Calculated properties

[HSE06] La2PN (#123): calculated band gap E_g = 0.19 eV